First-principles data

compound, system, functional, remark, IR band intensity per simulation cell (electric field along the surface normal) [km/mol]
"hydroxylated tetragonal SrTiO3(001), SrO-ended, with 3.3 OH that bridge two Sr and 3.3 lattice OH per nm²", "band of the bend of OH bonded to two Sr and Ti (the higher in wavenumber of 2 such; 4 modes per cell), 1.2 nm² cell", rev-vdW-DF2, not checked against measurements; the real surface's full reconstruction is left out, 1.3